Q: What does DFT-HSE06 give for a neutral C interstitial in WPt12 in Im-3 (26-atom cell)?
A: The mean density of states in a window of roughly ±0.4 eV centred on EF is 0.684 states/eV per atom.

Q: What does DFT-PBEsol give for orthorhombic Au-Cu compound Au3Cu in Cmmm?
A: The mean density of states in a window of roughly ±0.4 eV centred on EF is 0.281 states/eV per atom.

Q: What does DFT-r2SCAN give for the point defect Ti_{Y} (16-fold site) in monoclinic Y-Zn-Al compound Y3Zn2Al7 in C2/m (1/9 substitution)?
A: The mean density of states in a window of roughly ±0.4 eV centred on EF is 0.379 states/eV per atom.

Task: estimate the DFT (LDA) result for rhombohedral Sr-La-Rh compound SrLa3Rh8 in R3m.
Answer: mean density of states in a window of roughly ±0.4 eV centred on EF 0.857 states/eV per atom

Q: What does SG4 give for La2Pd5Zn2 in P4/mmm?
A: The mean density of states in a window of roughly ±0.4 eV centred on EF is 0.434 states/eV per atom.

Q: What does DFT-r2SCAN give for tetragonal ordered BaAg2Sn0.5Ge1.5 in P-4m2?
A: The mean density of states in a window of roughly ±0.4 eV centred on EF is 0.468 states/eV per atom.

Task: estimate the DFT-HSE06 result for tetragonal titanium selenide Ti5Se4 in I4/m.
Answer: mean density of states in a window of roughly ±0.4 eV centred on EF 0.527 states/eV per atom

Q: What does DFT-HSE06 give for orthorhombic strontium indium germanide Sr5InGe2 in Fmmm?
A: The mean density of states in a window of roughly ±0.4 eV centred on EF is 0.594 states/eV per atom.